First-principles data

the gas-phase dissociation SiMe2(SH) → SiMe(SH) + CH3 was studied in r2SCAN-D4//ωB97X-D3(BJ) (remark: not checked against measurements), where its bond dissociation energy at 0 K equals 2.29 eV.
the gas-phase dissociation InMe2(PH3) → InMe(PH3) + CH3 was studied in r2SCAN-D4//ωB97X-D3(BJ) (remark: not checked against measurements), where its bond dissociation energy at 0 K equals 1.18 eV.
the fragmentation of NbF into niobium and fluorine atoms in the vapor phase was studied in B2GP-PLYP-D3(BJ)//ωB97X-D3(BJ) (remark: not checked against measurements), where its bond dissociation energy at 0 K equals 5.89 eV.
the gas-phase dissociation AlCl3(NMe3) → AlCl3 + NMe3 was studied in PBE0-D3(BJ)//ωB97X-D3(BJ) (remark: not checked against measurements), where its bond dissociation energy at 0 K equals 1.87 eV.
Within B2GP-PLYP-D3(BJ)//ωB97X-D3(BJ), the gas-phase dissociation borazine → H5B3N3 (SMILES [B]1NBNBN1) + H (remark: not checked against measurements) is found to have a bond dissociation energy at 0 K of 4.53 eV.
the vapor-phase elimination of atomic Cl from RhCl(CO)₃ to give Rh(CO)₃ was studied in PBE0-D3(BJ)//ωB97X-D3(BJ) (remark: not checked against measurements), where its bond dissociation energy at 0 K equals 3.61 eV.
Within ωB97M-V//ωB97X-D3(BJ), the vapor-phase elimination of atomic O from WO(NH₂) to give W(NH₂) (remark: not checked against measurements; a ground state's spin is unsure) is found to have a bond dissociation energy at 0 K of 7.19 eV.
the gas-phase dissociation BMe(OH)2 → B(OH)2 + CH3 was studied in B2GP-PLYP-D3(BJ)//ωB97X-D3(BJ) (remark: not checked against measurements), where its bond dissociation energy at 0 K equals 4.40 eV.
the gas-phase dissociation TiF3(NH2) → TiF3 + NH2 was studied in PBE0-D3(BJ)//ωB97X-D3(BJ) (remark: not checked against measurements), where its bond dissociation energy at 0 K equals 3.45 eV.
Within PBE0-D3(BJ)//ωB97X-D3(BJ), the gas-phase dissociation NbO(NH2)2 → NbO(NH2) + NH2 (remark: not checked against measurements) is found to have a bond dissociation energy at 0 K of 4.42 eV.
the gas-phase dissociation GaMe2(OPh) → GaMe2 + OPh was studied in PBE0-D3(BJ)//ωB97X-D3(BJ) (remark: not checked against measurements), where its bond dissociation energy at 0 K equals 3.34 eV.
Within PBE0-D3(BJ)//ωB97X-D3(BJ), the gas-phase dissociation InMe3(PMe3) → InMe2(PMe3) + CH3 (remark: not checked against measurements) is found to have a bond dissociation energy at 0 K of 2.70 eV.
the B(CF₃) + CF₃ dissociation channel of the isolated B(CF₃)₂ molecule was studied in ωB97M-V//ωB97X-D3(BJ) (remark: not checked against measurements), where its bond dissociation energy at 0 K equals 3.24 eV.
Within B2GP-PLYP-D3(BJ)//ωB97X-D3(BJ), the gas-phase dissociation AlMe2(vinyl) → AlMe(vinyl) + CH3 (remark: not checked against measurements) is found to have a bond dissociation energy at 0 K of 3.47 eV.
the gas-phase dissociation SeH(OiPr) → Se(OiPr) + H was studied in B2GP-PLYP-D3(BJ)//ωB97X-D3(BJ) (remark: not checked against measurements), where its bond dissociation energy at 0 K equals 2.81 eV.
the gas-phase dissociation SnMe2F → SnMeF + CH3 was studied in r2SCAN-D4//ωB97X-D3(BJ) (remark: not checked against measurements), where its bond dissociation energy at 0 K equals 1.27 eV.
Within B2GP-PLYP-D3(BJ)//ωB97X-D3(BJ), the vapor-phase elimination of atomic Br from CH₃Br to give CH₃ (remark: not checked against measurements) is found to have a bond dissociation energy at 0 K of 2.84 eV.
Within r2SCAN-D4//ωB97X-D3(BJ), the gas-phase dissociation Ru(CO)(CNMe) → Ru(CNMe) + CO (CNMe: methyl isocyanide) (remark: not checked against measurements; a ground state's spin is unsure) is found to have a bond dissociation energy at 0 K of 2.30 eV.
Within CCSD(T)//ωB97X-D3(BJ), the vapor-phase elimination of atomic I from BaI₂ to give BaI (remark: not checked against measurements) is found to have a bond dissociation energy at 0 K of 3.72 eV.
Within CCSD(T)//ωB97X-D3(BJ), the gas-phase dissociation GaMe2(SH) → GaMe2 + SH (remark: not checked against measurements) is found to have a bond dissociation energy at 0 K of 3.85 eV.
Within ωB97M-V//ωB97X-D3(BJ), the vapor-phase elimination of atomic Cl from GaCl₃(NH₃) to give GaCl₂(NH₃) (remark: not checked against measurements) is found to have a bond dissociation energy at 0 K of 4.48 eV.
the gas-phase dissociation Mn(CO)2 → Mn(CO) + CO was studied in CCSD(T)//ωB97X-D3(BJ) (remark: not checked against measurements; some of this molecule's thresholds have a large triples correction; spin-contaminated; a ligand is only loosely held, with no true bond), where its bond dissociation energy at 0 K equals 0.19 eV.
Within PBE0-D3(BJ)//ωB97X-D3(BJ), the gas-phase dissociation NiCpH → NiH + Cp (remark: not checked against measurements) is found to have a bond dissociation energy at 0 K of 2.82 eV.
Within r2SCAN-D4//ωB97X-D3(BJ), the gas-phase dissociation AuMe(PMe3) → AuMe + PMe3 (remark: not checked against measurements) is found to have a bond dissociation energy at 0 K of 2.08 eV.
Within PBE0-D3(BJ)//ωB97X-D3(BJ), the gas-phase dissociation ZnEt(NHtBu) → Zn(NHtBu) + C2H5 (remark: not checked against measurements) is found to have a bond dissociation energy at 0 K of 2.86 eV.
Within PBE0-D3(BJ)//ωB97X-D3(BJ), the gas-phase dissociation SeEtCl → SeCl + C2H5 (remark: not checked against measurements) is found to have a bond dissociation energy at 0 K of 2.54 eV.
Within PBE0-D3(BJ)//ωB97X-D3(BJ), the gas-phase dissociation MoMeF2 → MoMeF + F (remark: not checked against measurements) is found to have a bond dissociation energy at 0 K of 5.32 eV.
the gas-phase dissociation Fe(CO)3(NMe3) → Fe(CO)2(NMe3) + CO was studied in B2GP-PLYP-D3(BJ)//ωB97X-D3(BJ) (remark: not checked against measurements; spin-contaminated), where its bond dissociation energy at 0 K equals 1.99 eV.
the gas-phase dissociation IrCp → Ir + Cp was studied in B2GP-PLYP-D3(BJ)//ωB97X-D3(BJ) (remark: not checked against measurements; includes a large, rough spin-orbit shift), where its bond dissociation energy at 0 K equals 3.08 eV.
the gas-phase dissociation Al(OMe) → Al + OCH3 was studied in ωB97M-V//ωB97X-D3(BJ) (remark: not checked against measurements), where its bond dissociation energy at 0 K equals 5.07 eV.
the SnH₃ + OH dissociation channel of the isolated SnH₃(OH) molecule was studied in CCSD(T)//ωB97X-D3(BJ) (remark: not checked against measurements), where its bond dissociation energy at 0 K equals 3.89 eV.
Within B2GP-PLYP-D3(BJ)//ωB97X-D3(BJ), Ga(AsH₃)(g) dissociating to Ga(g) and AsH₃(g) (remark: not checked against measurements) is found to have a bond dissociation energy at 0 K of 0.21 eV.